DFT results

hybrid DFT (HSE06) gives Nb on the Hf site complexed with a native O interstitial (Nb_{Hf}–O_{i}) in monoclinic HfO2 (charge 0, spin 1/2, about C1 symmetry, nucleus: O with 1 O at 2.03 Å and 3 Hf at 2.08 to 2.20 Å, 2.03 Å from the atom with the most spin) (remark: this charge is never the stable one) a ¹⁷O A-tensor eigenvalue of smallest magnitude of 13.7 MHz, an intermediate-magnitude principal value of the ¹⁷O hyperfine tensor of 14.4 MHz, a principal component of A(¹⁷O) with the largest absolute value of -183 MHz and an A_iso^core(¹⁷O) of 57.1 MHz.